Relaxed structures from a DFT study of Ni on Ti's site in TiO2 (P42/mnm)

They can include metastable forms, forms that only their symmetry keeps from distorting, and reference structures, such as a clean host or a free molecule. Many lattices were held, and may come from another functional. Learned potentials proposed many of the starting structures, and made any amorphous part.

A supercell with the defect (1 Ni, 96 O and 47 Ti atoms, charge -1, net moment 1 μB), relaxed in HSE06:
144
Lattice="0 9.1924 8.8595 9.1924 0 -8.8595 0 9.1924 -8.8595" pbc="T T T"
Ti 9.183 9.181 -14.885
O 7.785 7.784 -14.766
O 8.295 10.089 -13.292
Ti 6.912 11.485 -13.288
Ti 9.181 9.202 -11.869
O 7.79 7.789 -11.806
Ti 4.561 9.166 -11.812
O 6.004 10.598 -11.816
O 7.788 12.383 -11.817
Ti 9.18 13.787 -11.813
O 8.301 5.489 -10.336
Ti 6.907 6.912 -10.347
O 5.488 8.3 -10.336
O 3.71 10.089 -10.339
O 8.295 10.088 -10.335
Ti 6.879 11.449 -10.349
O 5.49 12.893 -10.342
O 8.294 14.673 -10.339
O 7.789 3.191 -8.86
Ti 4.603 4.597 -8.862
O 6 6.001 -8.858
O 3.194 7.789 -8.86
O 7.789 7.789 -8.861
Ti 4.597 9.193 -8.858
O 5.998 10.596 -8.861
O 7.788 12.385 -8.858
Ti 9.149 13.746 -8.859
Ti 4.601 13.789 -8.857
O 8.309 0.884 -7.413
Ti 6.901 2.329 -7.403
O 5.496 3.698 -7.389
O 3.697 5.494 -7.388
O 8.302 5.49 -7.384
Ti 2.315 6.878 -7.402
Ti 6.885 6.894 -7.379
O 0.884 8.307 -7.413
O 5.489 8.301 -7.384
O 3.71 10.089 -7.381
O 8.294 10.088 -7.385
Ti 2.27 11.473 -7.41
Ti 6.919 11.46 -7.365
O 5.488 12.894 -7.377
O 8.294 14.673 -7.381
Ti 6.898 16.1 -7.409
O 6.01 1.393 -5.915
O 3.192 3.191 -5.914
O 7.799 3.183 -5.915
Ti 4.59 4.592 -5.875
O 1.393 6.009 -5.915
O 6.001 6.001 -5.914
O 3.183 7.798 -5.914
O 7.789 7.788 -5.91
Ti 4.583 9.196 -5.906
O 1.408 10.599 -5.905
O 6.002 10.596 -5.904
O 3.199 12.39 -5.885
O 7.787 12.38 -5.903
Ti 4.583 13.769 -5.927
O 5.995 15.187 -5.886
Ti 9.19 9.187 -5.847
Ti 6.879 16.061 -4.453
O 3.706 0.894 -4.432
Ti 2.31 2.299 -4.411
O 0.894 3.706 -4.432
O 5.494 3.699 -4.446
O 3.701 5.491 -4.445
O 8.299 5.487 -4.432
Ti 2.278 6.928 -4.43
Ti 6.894 6.887 -4.415
O 0.897 8.295 -4.432
O 5.487 8.299 -4.432
O 3.705 10.086 -4.429
O 8.296 10.089 -4.428
Ti 2.301 11.488 -4.444
Ti 6.917 11.484 -4.425
O 0.894 12.897 -4.428
O 5.493 12.891 -4.414
O 3.699 14.684 -4.414
O 8.298 14.678 -4.428
O 5.486 17.491 -4.428
O 3.198 3.197 -2.973
Ti 0.005 4.577 -2.954
O 1.404 6.003 -2.956
O 5.995 5.993 -2.974
O 3.189 7.787 -2.957
O 7.785 7.784 -2.954
Ti 4.621 9.194 -2.951
O 1.404 10.596 -2.95
Ti 4.594 13.793 -2.982
Ti 4.597 4.612 -2.935
O 6.009 10.585 -2.945
O 3.192 12.383 -2.946
O 7.799 12.375 -2.946
O 1.394 15.201 -2.945
O 6.001 15.193 -2.947
O 3.183 16.991 -2.947
Ti 2.296 2.299 -1.451
O 0.898 3.711 -1.481
O 3.703 5.491 -1.484
Ti 2.275 6.916 -1.491
Ti 6.911 6.915 -1.454
O 0.899 8.296 -1.473
O 5.482 8.295 -1.48
O 3.703 10.083 -1.476
Ti 2.297 11.498 -1.482
Ti 6.882 11.499 -1.454
O 0.89 12.894 -1.477
O 5.495 12.891 -1.47
O 3.697 14.685 -1.472
Ti 2.282 16.052 -1.453
O 8.309 10.077 -1.447
O 0.884 17.499 -1.447
Ni 0.001 -0.001 0
O 1.45 1.451 -0.002
O 3.205 3.206 -0.001
Ti 0.022 4.644 -0.003
O 1.405 5.998 -0.002
O 5.986 5.986 -0.001
O 7.742 7.742 0
O 3.194 7.788 0.001
Ti 0.006 9.191 -0.002
Ti 4.574 9.198 0.001
O 1.402 10.596 0
O 6 10.595 -0.001
O 3.191 12.384 0
O 1.405 15.193 0
O 0.898 3.71 1.48
O 3.703 5.49 1.483
Ti 2.301 6.934 1.492
O 0.898 8.296 1.474
O 5.482 8.295 1.479
O 3.704 10.084 1.475
Ti 2.288 11.488 1.485
O 0.891 12.895 1.476
O 1.404 10.596 2.948
Ti 0.016 4.595 2.95
O 1.404 6.001 2.957
O 3.188 7.786 2.956
Ti 4.637 9.213 2.954
Ti 0.011 13.812 2.951
Ti 2.282 6.909 4.432
O 0.897 8.294 4.432
O 1.408 10.599 5.904
Ti 0.006 9.201 6.023
